Calculated properties

At the DFT-LDA level, a gallium atom occupying an indium lattice site (Ga_{In}) in Cu3In (space group C2/m) (substituted fraction x = 1/8) (remark: doubtful: it includes the strain energy of another functional's geometry) shows a substitutional energy of -0.55 eV.
At the r²SCAN+rVV10 level, an iron atom occupying a magnesium lattice site (Fe_{Mg}) in BaMgBiF (space group P4/nmm) (substituted fraction x = 1/8) (remark: doubtful: it includes the strain energy of another functional's geometry) shows a substitutional energy of 2.05 eV.
According to DFT (PBEsol), Te substituting for Sb in CsSnSb (space group P3m1) (1 in 9) (remark: doubtful) has a substitutional energy of -0.12 eV.
According to HSE06 hybrid DFT, an yttrium atom occupying a lanthanum lattice site (Y_{La}) (18-fold site) in La2CoPd3Ge4 (space group P4mm) (substituted fraction x = 1/8) has a substitutional energy of 0.11 eV.